With DFT-PBEsol, we obtain for NiLaSb (#216) an energy of formation of -0.88 eV per atom.
Calculations on Pt3Pd3Ge2Si (Amm2) with LAK (remark: doubtful: it includes the strain energy of another functional's geometry) yield an energy of formation of -0.48 eV per atom.
Calculations on Ag₂LaSrSb₂ (#164) with r2SCAN+rVV10 yield an energy of formation of -0.86 eV per atom.
Calculations on W₈MoTa (#2) with rev-vdW-DF2 (remark: doubtful: it includes the strain energy of another functional's geometry) yield an energy of formation of -0.05 eV per atom.
Calculations on AuPtY₂ (#38) with DFT-PBEsol yield an energy of formation of -1.06 eV per atom.
Calculations on ZnAgPd (#107) with RPA@r2SCAN yield an energy of formation of -0.31 eV per atom.
With DFT-PBEsol, we obtain for InPS3 (Immm) an energy of formation of -0.27 eV per atom.
Calculations on Ir₄LaSr (#216) with DFT (r2SCAN) yield an energy of formation of -0.56 eV per atom.
Calculations on HgZnNi₂Pt₈ (#139) with vdW-DF2 yield an energy of formation of -0.05 eV per atom.
With DFT (r2SCAN), we obtain for Nb₂TiSi₂ (#127) an energy of formation of -0.82 eV per atom.
Calculations on Sc2S2Te (Immm) with DFT (LDA) yield an energy of formation of -1.80 eV per atom.
With hybrid DFT (HSE06), we obtain for W2AlSi3 (P4mm) (remark: doubtful: it includes the strain energy of another functional's geometry) an energy of formation of -0.31 eV per atom.